First-principles data

## α-cristobalite SiO2(101) with 4.9 Si-CH3 per nm², etch step (*O)3Si(CH3) + HF(g) + HF(g) → (*O)2SiF(CH3) + *OH + HF(g) (HF breaking the Si-O back bond, with a second HF as the proton's relay), 1.63 nm² cell
r²SCAN+rVV10 results
remark: the saddle covers only a later part of the step
Si-F distance at the transition state (a bond that the reaction forms): 1.67 Å
F-H distance at the transition state (a bond that the reaction forms): 0.95 Å
O-H distance at the transition state (a bond that the reaction forms): 0.97 Å
transition-state F-H bond length, shorter of the two bonds broken: 1.59 Å
F···H distance in the TS, longer of the two bonds that break: 1.83 Å
scissile Si–O bond length in the transition structure: 2.39 Å